Simulation summary

FeCo₂ (space group #123) by r2SCAN => magnetization M 2.21 Bohr magnetons per atom
hollandite-type KAlTi₃O₈ (space group #8) by r2SCAN => magnetization M 0.00 Bohr magnetons per atom
K₂Zn₆O₇ (space group #136) by r²SCANh => magnetization M 0.00 Bohr magnetons per atom
Tb₃Co₇Be₂ (space group #166) by r2SCAN (remark: 4f moments left out) => magnetization M 0.00 Bohr magnetons per atom
VO (space group Pmmn) by r²SCANh => magnetization M 0.00 Bohr magnetons per atom
TbFe₃B₂ (space group #191) by r2SCAN (remark: 4f moments left out) => magnetization M 0.00 Bohr magnetons per atom
VCoGe (space group #216) by r2SCAN => magnetization M 0.00 Bohr magnetons per atom
pyrite-type GeN₂ by r²SCAN+rVV10 => magnetization M 0.00 Bohr magnetons per atom
BaNi₂Ge (space group #59) by r2SCAN => magnetization M 0.00 Bohr magnetons per atom
NbV3O8 (space group Amm2) by HSE06 => magnetization M 0.33 Bohr magnetons per atom
Ba₂AgScO₄ (space group #123) by HSE06 => magnetization M 0.00 Bohr magnetons per atom
Sr₃Mg₃Hg₈ (space group #71) by r2SCAN => magnetization M 0.00 Bohr magnetons per atom